clean W(110), Cl atom (in Cl3Mo; bonded to Mo, and to 2 W of the surface) of the adsorbed product of the step MoCl4* → MoCl3* + Cl* (earlier: MoCl5 dissociates at its bond to Cl), coverage 0.88 × 10¹⁴ cm⁻² by r2SCAN on r2SCAN+rVV10 geometries (remark: the product may have lower forms) → Bader charge of Cl (ground state) -0.63 e, Bader charge of Cl (with the core hole, counting its charge) -0.09 e, adsorbate's gain of Bader electrons with the core hole (which overstates the charge transfer) 0.66
hydroxylated wurtzite ZnO(0001), with 5.6 bridging OH per nm², Cl atom (bonded to 2 Zn of the surface; one of 2 alike) of reacted BCl3 (split into BCl (on O) and 2 × Cl (on Zn)), coverage 0.92 per nm² by r2SCAN on r2SCAN+rVV10 geometries (remark: the slab has an unscreened polarization field; other products may be lower) → Bader charge of Cl (ground state) -0.67 e, Bader charge of Cl (with the core hole, counting its charge) 0.02 e, adsorbate's gain of Bader electrons with the core hole (which overstates the charge transfer) 0.27, range of the initial-state Cl 2p3/2 shifts over the like atoms (highest less lowest) 0.14 eV